First-principles data

tetragonal Ba₂ZrO₄(001)/monoclinic Ga₂O₃(100) interface
functional: r²SCAN+rVV10 with HSE06 band edges
ΔE_v (Ba₂ZrO₄ relative to Ga₂O₃): 1.08 eV
ΔE_c (Ba₂ZrO₄ relative to Ga₂O₃): 1.52 eV

polar orthorhombic ZrO₂(100)/cubic C(100) interface
functional: r²SCAN+rVV10 with HSE06 band edges
ΔE_v (ZrO₂ relative to C): -3.39 eV
ΔE_c (ZrO₂ relative to C): -3.19 eV